DFT results

| Crystal | System | Theory | Remark | WF [eV] |
|---|---|---|---|---|
| BeSiCS | two-dimensional (2D) nanosheet, double layer, interlayer rotation 180°, S at the C top site | PBE+D3 | doubtful | 4.88 |
| TiS2 | two-dimensional (2D) nanosheet, parallel-stacked bilayer, S on top of Ti | vdW-DF-cx | - | 5.91 |
| TaS2 | two-dimensional (2D) nanosheet, 2L, θ = 180°, S atop S | r2SCAN | - | 6.08 |
| VS2 | two-dimensional (2D) nanosheet, double layer, 180° relative rotation, S facing a hollow of the other layer | PBEsol | - | 6.01 |
| C | two-dimensional (2D) nanosheet, bilayer, parallel stacking, C above a hollow site | LDA | - | 4.52 |
| GeBi2Te4 | sheet, two layers, parallel, Te over a deeper Te | rev-vdW-DF2 | doubtful | 4.46 |
| ZrTiBr2 | sheet, two layers, turned 180°, Br over Ti | PBE+D3(BJ) | doubtful | 4.11 |
| GeBiSbTe4 | two-dimensional (2D) nanosheet, 2L, θ = 180°, Te atop Te | LDA | doubtful | 5.38 |
| SnSiCS | two-dimensional (2D) nanosheet, double layer, interlayer rotation 180°, Sn at the S top site | HSE03 | doubtful: the run may have ended in a false, metastable or unconverged electronic or spin state | 3.27 |
| ZrSeTe | two-dimensional (2D) nanosheet | LDA+SOC | - | 5.14 |
| GeBi2SeTe3 | sheet, two layers, turned 180°, Se over a deeper Te | HSE03 | doubtful: the step to a band edge, which was taken from another method's bands, may not hold here | 4.11 |
| HfSTe | two-dimensional (2D) nanosheet, double layer, interlayer rotation 180°, Te at the S top site | PBE+D3(BJ) | doubtful | 4.83 |
| Al2ZnS4 | two-dimensional (2D) nanosheet, 2L, θ = 180°, S atop S | LDA | doubtful | 3.47 |
| ZrTe2 | two-dimensional (2D) nanosheet, 2L, θ = 180°, Te atop Te | optB88-vdW | - | 5.01 |
| NbS2 | sheet | LDA | - | 6.28 |
| VSSe | two-dimensional (2D) nanosheet | revPBE | doubtful | 5.34 |
| TiSeTe | sheet, two layers, parallel, Se over Te | PBE+D3(BJ) | doubtful | 4.75 |
| ScGe2SbS5 | two-dimensional (2D) nanosheet, parallel-stacked bilayer, S on top of Sc | r²SCAN+rVV10 | doubtful | 6.53 |
| GaSb | two-dimensional (2D) nanosheet, bilayer, parallel stacking, Sb over Sb | r2SCAN | - | 4.45 |
| In2Te3 | two-dimensional (2D) nanosheet | PBE+D3(BJ) | - | 5.30 |
| CrPI | two-dimensional (2D) nanosheet, parallel-stacked bilayer, P on top of Cr | rSCAN | doubtful | 4.75 |
| Bi3N4 | two-dimensional (2D) nanosheet, double layer, interlayer rotation 180°, N at the Bi top site | LDA | - | 6.48 |
| MoSTe | two-dimensional (2D) nanosheet, bilayer, parallel stacking, Te above a hollow site | r²SCAN+rVV10 | doubtful | 6.02 |
| GeSc2Se2Te2 | two-dimensional (2D) nanosheet, double layer, interlayer rotation 180°, Se at the Te top site | LDA | doubtful | 5.24 |
| TiSe2 | two-dimensional (2D) nanosheet, double layer, interlayer rotation 180°, Se over a subsurface Se site | r²SCAN+D3(BJ) | doubtful | 5.40 |
| SnSeTe | sheet | r²SCAN+D3(BJ) | doubtful | 5.46 |
| InAuSe2 | two-dimensional (2D) nanosheet, double layer, interlayer rotation 180°, Au at the In top site | PBE+D3(BJ) | doubtful | 4.35 |
| MgSiS3 | sheet | rev-vdW-DF2 | doubtful | 5.17 |
| InBiPBr | sheet | r²SCAN+D3(BJ) | doubtful | 4.88 |
| Pt2SeTe | sheet | LDA | doubtful | 4.82 |
| NbSeTe | two-dimensional (2D) nanosheet | PBE+D3(BJ) | doubtful | 4.98 |
| NbSe2 | two-dimensional (2D) nanosheet | PBE+D3(BJ) | - | 5.51 |